{"compound": "extra O atom at an interstitial site near the amorphous HfO2/amorphous In3GaZn2O8 interface", "system": "0.4 Å into the amorphous In3GaZn2O8 from interface 1, bonded to 1 Hf + 1 O + 2 Zn at charge 0, bonded to 2 In + 2 Zn at charge -2, Fermi level at the VBM of amorphous In3GaZn2O8, against O2 molecules", "method": "HSE06", "remark": "one site in one model; not converged with the cell's size; not checked against measurements", "formation energy (charge -1) [eV]": 3.01, "formation energy (charge -2) [eV]": 4.02}
{"compound": "substitutional Cl on the O site in amorphous In-Ga-O (In:Ga = 2:1)", "system": "at an O site originally bonded to In at 2.08 Å, In at 2.14 Å, In at 2.15 Å, In at 2.40 Å, Fermi level at the conduction band minimum, against ½Cl2 and ½O2", "method": "r2SCAN", "remark": "a learned potential made the glass; not checked against measurements; one site in one model; includes a lasting rearrangement of the glass", "formation energy (charge -1) [eV]": 4.03}
{"compound": "one added water molecule (whole or as two hydroxyls) in amorphous In-Ga oxide (In:Ga = 3:1)", "system": "at a site beside a void where it rests at charge 0 as two hydroxyls, with O bonded to In at 2.17 Å, In at 2.21 Å, In at 2.23 Å, and O bonded to Ga at 1.86 Å, Ga at 2.17 Å, Fermi level at the conduction band minimum, against water vapour", "method": "HSE06 (relaxed in HSE06)", "remark": "a learned potential made the glass; not checked against measurements, and a related check on crystals missed; without dispersion; one site in one model", "formation energy (charge 0) [eV]": -0.42}
{"compound": "SiH3 on (131)-oriented C54 TiSi2 with a mixed Si/Ti terminating layer (crystal axes chosen so that a < b < c)", "method": "r2SCAN+rVV10//rev-vdW-DF2", "remark": "the same calculation in rev-vdW-DF2 missed its lab check", "formation energy (against SiH4(g) and H2(g)) [eV]": -1.58}